Computed values

When InGa₃Sb₄ (P4̄m2, No. 115) (atomic ordering with P4̄m2 symmetry) is calculated with r2SCAN, the a-axis lattice constant is 4.407 Å, the cell parameter along the c axis is 12.51 Å, the volumetric mass density is 5.541 g/cm³ and the average distance from each atom to its closest neighbor is 2.686 Å.

When Cu₂InGaSe₄ (I4̄, No. 82) is calculated with PBEsol, the a-axis lattice constant is 5.667 Å, the cell parameter along the c axis is 11.37 Å, the volumetric mass density is 5.709 g/cm³ and the average distance from each atom to its closest neighbor is 2.423 Å.

When La2MnSiO6 (P4/mmm) is calculated with PBEsol, the a-axis lattice constant is 3.744 Å, the cell parameter along the c axis is 7.843 Å, the volumetric mass density is 6.899 g/cm³ and the average distance from each atom to its closest neighbor is 1.981 Å.

When CoCu₂ (Fm3̄m, No. 225) is calculated with PBE, the a-axis lattice constant is 5.534 Å, the volumetric mass density is 7.290 g/cm³ and the average distance from each atom to its closest neighbor is 2.396 Å.